Computed values

| crystal | symmetry | case | theory | remark | result |
|---|---|---|---|---|---|
| MnFe$_{8}$Pd$_{2}$Ni | Pmm2 | uniaxially strained by +2.4% along [001] | PBEsol | doubtful | net spin moment 1.34 Bohr magnetons per atom |
| Ga3Al5Sb7As | R3m | - | PBEsol | - | heat of formation -0.14 eV per atom |
| ordered Mg$_{0.875}$Zn$_{0.125}$ | P-6m2 | uniaxially strained by -1% along [1-100] | r2SCAN | doubtful | electronic DOS in a window of about ±0.2 eV centered on the Fermi energy 0.287 states/eV per atom |
| Ni3AuSn2Sb | Cm | - | TM | - | electronic DOS in a window of about ±0.2 eV centered on the Fermi energy 0.471 states/eV per atom |